Calculated properties

crystal & case & theory & remark & H binding energy (positive if bound) relative to interstitial H 1.8 Å into amorphous Si$_{3}$N$_{4}$, Fermi level at mid-gap of GaN [eV] & E$_{B}$ for H relative to H_i 1.8 Å into a-Si$_{3}$N$_{4}$ (E$_{F}$ at GaN CBM, E$_{B}$ > 0 bound) [eV] \\
\hline
N dangling-bond site backed by two Si with H added, close to the Si$_{3}$N$_{4}$/polar-GaN interfaces & depth 5.3 Å in a-Si$_{3}$N$_{4}$ from interface 1 with the Ga face (0001) of GaN & HSE06 & one site in one model; a lower structure may be missing; not checked against measurements & 0.12 & 0.67 \\